First-principles data

InAlTe₃ (space group P6₃/mmc), at 2 GPa / PBE+D3(BJ) (remark: doubtful) / density of electronic states g(E) within roughly 0.2 eV on either side of the Fermi level 0.129 states/eV per atom
CoAg2Cu (space group R3m) / EAM (force field) / lowest q = 0 optical phonon frequency ν_opt (minus sign if imaginary) 58.48 cm-1
ordered In₀.₃₇₅Ga₀.₆₂₅Se₀.₇₅S₀.₂₅ (space group P3m1) / PET-OMAD-S+D3(BJ) (machine-learned potential) / heat of formation -0.51 eV atom⁻¹
Hg₂PCl (space group R3m) / DFT-PBEsol / unit-cell parameter a 4.276 angstrom / c-axis lattice parameter 21.11 angstrom / density 6.971 g cm⁻³ / average nearest-neighbor distance ⟨d_NN⟩ 2.532 angstrom